Calculated properties

compound & system & method & remark & result \\
\hline
In atom occupying an Hf site in amorphous Hf₄₁Si₁₁N₄₈ & sample mean, one value per site & PBEsol on r²SCAN geometries & not checked against measurements; a learned potential made the glass; other atoms move most in some hops; some hops end in hardly any well; sites were chosen for an easy hop of the host's atom & E_m into a neighbouring V_Hf 0.39 eV \\
La atom occupying an Hf site in amorphous Hf₄₁Si₁₁N₄₈ & sample mean, one value per site & RPBE on r²SCAN geometries & not checked against measurements; a learned potential made the glass; some hops end in hardly any well; sites were chosen for an easy hop of the host's atom & E_m into a neighbouring V_Hf 1.15 eV; vacancy-hop activation energy relative to Hf self-diffusion (migration barrier difference minus binding energy) -1.05 eV \\